When Ce2Zn5Pb (Cmcm, no. 63) is calculated with DFT-r2SCAN, the Ce 5d PDOS at E_F (states/eV/Ce atom) is 0.71, the Ce 4f PDOS at E_F (states/eV/Ce atom) is 0.85, the Zn 3d PDOS at E_F (states/eV/Zn atom) is 0.007, the Pb 6s PDOS at E_F (states/eV/Pb atom) is 0.007 and the Pb 6p PDOS at E_F (states/eV/Pb atom) is 0.18.